Calculations on Br8Pb3Rb2 in #12 with r²SCAN+rVV10 yield a m*_DOS (electrons) of 0.64 mₑ, an effective density of states at the conduction band edge at 300 K of 1.3e+19 cm^-3, an E_CB2 − E_CB1 of 0.72 eV, an effective mass of a hole (m*h) of 3.6 mₑ, a m*_DOS,h of 5.0 mₑ and an effective density of states at the valence band edge at 300 K of 2.8e+20 cm^-3.
With r²SCAN+rVV10, we obtain for BaCuLaS3 in #63 a m*_DOS (electrons) of 0.70 mₑ, an effective density of states at the conduction band edge at 300 K of 1.5e+19 cm^-3, an E_CB2 − E_CB1 of 0.49 eV, an effective mass of a hole (m*h) of 1.6 mₑ, a m*_DOS,h of 1.8 mₑ and an effective density of states at the valence band edge at 300 K of 6.1e+19 cm^-3.
With r²SCAN+U, we obtain for MnO11P3Sr2 in #14 a m*_DOS (electrons) of 2.5 mₑ, an effective density of states at the conduction band edge at 300 K of 9.7e+19 cm^-3, an E(next same-spin CB) − E(lowest CB) of 0.00 eV, an energy of the opposite-spin conduction band minimum above the CBM of 2.35 eV, an effective mass of a hole (m*h) of 4.3 mₑ and a m*_DOS,h of 4.3 mₑ.
With r2SCAN meta-GGA, we obtain for AgBaF6Rh in #149 a m*_DOS (electrons) of 8.3 mₑ, an effective density of states at the conduction band edge at 300 K of 6e+20 cm^-3, an E_CB2 − E_CB1 of 0.08 eV, an effective mass of a hole (m*h) of 37 mₑ, a m*_DOS,h of 34 mₑ and an effective density of states at the valence band edge at 300 K of 5e+21 cm^-3.
Calculations on AsCuNaO4 in #14 with r2SCAN meta-GGA yield a m*_DOS (electrons) of 9.9 mₑ, an effective density of states at the conduction band edge at 300 K of 7.8e+20 cm^-3, an E(next same-spin CB) − E(lowest CB) of 0.00 eV, an effective mass of a hole (m*h) of 38 mₑ, a m*_DOS,h of 20 mₑ and an effective density of states at the valence band edge at 300 K of 2.3e+21 cm^-3.
Calculations on BaCu2SnSe4 in I222 with r²SCAN+rVV10 yield a m*_DOS (electrons) of 0.43 mₑ, an effective density of states at the conduction band edge at 300 K of 7e+18 cm^-3, an E_CB2 − E_CB1 of 1.48 eV, an effective mass of a hole (m*h) of 0.60 mₑ, a m*_DOS,h of 0.62 mₑ and an effective density of states at the valence band edge at 300 K of 1.2e+19 cm^-3.
Calculations on CsLiPuS3 in P21/m with r²SCAN+rVV10 yield a m*_DOS (electrons) of 11 mₑ, an effective density of states at the conduction band edge at 300 K of 9.2e+20 cm^-3, an E(next same-spin CB) − E(lowest CB) of 0.00 eV, an energy of the opposite-spin conduction band minimum above the CBM of 1.25 eV, an effective mass of a hole (m*h) of 1.2 mₑ and a m*_DOS,h of 2.7 mₑ.
Calculations on GdI2O2Pm in #99 with r²SCAN+rVV10 yield a m*_DOS (electrons) of 18 mₑ, an effective density of states at the conduction band edge at 300 K of 2e+21 cm^-3, an E(next same-spin CB) − E(lowest CB) of 0.02 eV, an effective mass of a hole (m*h) of 0.86 mₑ, a m*_DOS,h of 4.6 mₑ and an effective density of states at the valence band edge at 300 K of 2.5e+20 cm^-3.
Calculations on Cs2GeCl5F in I4mm with r²SCAN+rVV10 yield a m*_DOS (electrons) of 0.66 mₑ, an effective density of states at the conduction band edge at 300 K of 1.4e+19 cm^-3, an E_CB2 − E_CB1 of 3.41 eV, an effective mass of a hole (m*h) of 2.1 mₑ, a m*_DOS,h of 4.0 mₑ and an effective density of states at the valence band edge at 300 K of 2e+20 cm^-3.
With r²SCAN+rVV10, we obtain for I6Na3Pr in #5 a m*_DOS (electrons) of 3.2 mₑ, an effective density of states at the conduction band edge at 300 K of 1.5e+20 cm^-3, an E_CB2 − E_CB1 of 0.03 eV, an effective mass of a hole (m*h) of 1.6 mₑ, a m*_DOS,h of 2.2 mₑ and an effective density of states at the valence band edge at 300 K of 8.3e+19 cm^-3.
With r2SCAN meta-GGA, we obtain for Tl2MgSnO6 in R3 a m*_DOS (electrons) of 0.21 mₑ, an effective density of states at the conduction band edge at 300 K of 2.4e+18 cm^-3, an E_CB2 − E_CB1 of 2.51 eV, an effective mass of a hole (m*h) of 3.2 mₑ, a m*_DOS,h of 6.1 mₑ and an effective density of states at the valence band edge at 300 K of 3.7e+20 cm^-3.
Calculations on Cl2Cu5O8Se2 in #14 with r2SCAN meta-GGA yield a m*_DOS (electrons) of 12 mₑ, an effective density of states at the conduction band edge at 300 K of 9.9e+20 cm^-3, an E(next same-spin CB) − E(lowest CB) of 0.00 eV, an effective mass of a hole (m*h) of 9.2 mₑ, a m*_DOS,h of 8.0 mₑ and an effective density of states at the valence band edge at 300 K of 5.7e+20 cm^-3.
With r²SCAN+rVV10, we obtain for LiPdPaTe3 in P21/m a m*_DOS (electrons) of 11 mₑ, an effective density of states at the conduction band edge at 300 K of 9.4e+20 cm^-3, an E_CB2 − E_CB1 of 0.00 eV, an effective mass of a hole (m*h) of 0.54 mₑ, a m*_DOS,h of 1.0 mₑ and an effective density of states at the valence band edge at 300 K of 2.6e+19 cm^-3.
With r²SCAN+U, we obtain for Mo2O8U in #50 a m*_DOS (electrons) of 8.2 mₑ, an effective density of states at the conduction band edge at 300 K of 5.9e+20 cm^-3, an E(next same-spin CB) − E(lowest CB) of 0.00 eV, an effective mass of a hole (m*h) of 2.5 mₑ, a m*_DOS,h of 8.3 mₑ and an effective density of states at the valence band edge at 300 K of 6e+20 cm^-3.
Calculations on C6H13NO2 in #1 with r²SCAN+rVV10 yield a m*_DOS (electrons) of 10 mₑ, an effective density of states at the conduction band edge at 300 K of 8e+20 cm^-3, an E_CB2 − E_CB1 of 0.13 eV, an effective mass of a hole (m*h) of 6.2 mₑ, a m*_DOS,h of 13 mₑ and an effective density of states at the valence band edge at 300 K of 1.2e+21 cm^-3.
Calculations on Cr4GeS8 in #216 with r2SCAN meta-GGA yield a m*_DOS (electrons) of 0.41 mₑ, an effective density of states at the conduction band edge at 300 K of 6.5e+18 cm^-3, an E(next same-spin CB) − E(lowest CB) of 0.89 eV, an effective mass of a hole (m*h) of 2.2 mₑ, a m*_DOS,h of 3.3 mₑ and an effective density of states at the valence band edge at 300 K of 1.5e+20 cm^-3.